DFT results

W substituting for Ti at the (113) twin boundary in C54 TiSi2, one solute atom per 0.72 nm², with a the shortest axis and c the longest
functional: r2SCAN meta-GGA
remark: not checked against measurements
energy change on moving the solute from a substitutional site in bulk TiSi<sub>2</sub> to the most stable segregation site: 0.02 eV

Ti substituting for Si at the metastable form of the coincidence interface of C54 TiSi2(001) with N-terminated wurtzite AlN(000-1), substituting for Si 2.8 Å from the interface plane, one antisite atom per 0.79 nm², matched at 4:9 surface cells, rotated by 0.1°, AlN strained by 2.5% and 1.9%, with a the shortest axis and c the longest
functional: r2SCAN meta-GGA
remark: not checked against measurements; an idealized interface, with no sites tried inside the AlN; the clean interface may be only metastable
solute segregation energy, referenced to a substitutional site in bulk TiSi<sub>2</sub> (negative values favour segregation): -1.33 eV

Cl_Si substitutional defect at the coherent heterointerface of C54 TiSi<sub>2</sub>(001) and α-quartz SiO<sub>2</sub>(0001) (O-terminated), substituting for Si 1.4 Å from the interface plane, one solute atom per 0.59 nm², matched at 1:1 surface cells, rotated by 0.1°, SiO2 strained by -2.9% and -3.4%, with a the shortest axis and c the longest
functional: r2SCAN meta-GGA
remark: not checked against measurements; an idealized interface, with no sites tried inside the SiO2
solute segregation energy, referenced to a substitutional site in bulk TiSi<sub>2</sub> (negative values favour segregation): -1.49 eV